La2Y2Lu2O9 (P3m1) (uniaxial [0001] strain of +2.4%, laterally clamped) was studied in DFT (r2SCAN), where its mean distance to the nearest neighbour equals 2.312 Å, its shortest distance from La to its first shell of neighbours equals 2.277 Å and its longest distance from La to its first shell of neighbours equals 2.731 Å.
Ni3Ag3Sn2 (Pmm2) was studied in DFT (PBE), where its volume equals 16.2 Å³ per atom.
BaSrTi2O6 (Amm2) (under uniaxial strain of +1.5% in the [010] direction) was studied in DFT (PBE), where its volume equals 12.9 Å³ per atom.
Mg2ZrTiO6 (P4/mmm) was studied in DFT (PBE) (remark: doubtful), where its hole mass (harmonic mean over directions) equals 1.639 m_e.
LiAgO (I4/mmm) (initial structure: I-4m2) was studied in DFT (LDA) (remark: doubtful: it includes the strain energy of another functional's geometry), where its formation energy equals -1.20 eV per atom.
InGa5AsSb5 (Cm) was studied in DFT (r2SCAN), where its formation energy equals -0.24 eV per atom.
Within MACE-MPA-0 (machine-learned potential), MnFe2Co2Ni7 (Pmmm) is found to have a formation energy of -0.07 eV per atom.
cubic CsPbBr3 (Pm-3m) (+3.6% [110]/[001] shear strain) was studied in DFT (PBEsol) (remark: without LO-TO splitting), where its highest zone-center phonon equals 104 cm⁻¹.
Within DFT (r2SCAN), CsSbI4 (Cmmm) is found to have a density of 3.850 g/cm³, a mean distance to the nearest neighbour of 3.146 Å, a lattice constant a of 11.87 Å, a lattice constant b of 12.03 Å, a lattice constant c of 4.605 Å and a mean distance from the Sb site to its 6 nearest neighbours of 3.056 Å.
Na2Zn2CSe (P4mm) was studied in DFT (PBEsol), where its electron effective mass equals 0.12 electron masses.
Measurements on MoN (phase not stated) find a formation enthalpy of -0.363 eV/atom. Within MACE-MPA-0 (machine-learned potential), delta2-MoN is found to have a formation energy of -0.19 eV per atom.
A 2D sheet of GeSnSSe3 (lattice parameters set to TiSnSSe3 values) was studied in DFT (PBE) (remark: doubtful), where its ionization energy equals 5.76 eV.
Within WC, Na2MnCoAs2 (P-4m2) (remark: doubtful) is found to have a density of states within about 0.2 eV of the Fermi level of 0.623 states/eV per atom, a spin polarisation near the Fermi level of 12.91 % and a largest spin moment on one atom of 2.693 μB.
Within DFT (PBE), a 2D sheet of AgGaSeTe (lattice parameters set to InGaSeTe values) is found to have a work function of 5.23 eV.
Within DFT (LDA), Se (P3121) (-2% isotropic strain within the (0001) plane) is found to have an energy relative to the unstrained cell of 3.108 meV/atom and a mean in-plane stress, positive in tension of -1.027 GPa.
Within DFT (PBEsol), In6GaAs7 (R3m) is found to have a formation energy of -0.20 eV per atom.
Within DFT (LDA), a 2D sheet of W2S3Se (remark: doubtful) is found to have an ionization energy of 5.58 eV.
Mg2SSe (P3m1) (pressure: 4 GPa) was studied in DFT (PBE), where its lattice constant a equals 4.062 Å, its lattice constant c equals 6.502 Å, its density equals 2.853 g/cm³, its mean distance to the nearest neighbour equals 2.443 Å, its shortest distance from Se to its first shell of neighbours equals 2.504 Å and its longest distance from Se to its first shell of neighbours equals 2.542 Å.
SrRuO3 (P4/mmm) was studied in MACE-MPA-0 (machine-learned potential), where its formation energy equals -1.89 eV per atom.
Within DFT (PBEsol), ZnFeCr4S8 (F-43m) (remark: not the ground state) is found to have a magnetic moment of 1.11 μB per atom.
Within DFT (r2SCAN), AuInO2 (P3m1) (remark: doubtful: it includes the strain energy of another functional's geometry) is found to have a formation energy of -0.56 eV per atom.
Sn2GeSe6 (P-31m) was studied in DFT (LDA), where its lowest optical phonon at the zone centre (negative if imaginary) equals 52.91 cm⁻¹.
ScZnInO4 (R3m) was studied in DFT (LDA), where its density equals 5.595 g/cm³, its mean distance to the nearest neighbour equals 2.021 Å, its lattice constant a equals 3.410 Å, its lattice constant c equals 25.57 Å and its mean distance from the In site to its 5 nearest neighbours equals 2.053 Å.
Within DFT (r2SCAN), MgZn2Se3 (Imm2) (+4.5% uniaxial strain along [001]) is found to have a hole mass (harmonic mean over directions) of 0.365 m_e, an energy relative to the unstrained cell of 6.738 meV/atom and a uniaxial stress, positive in tension of 2.161 GPa.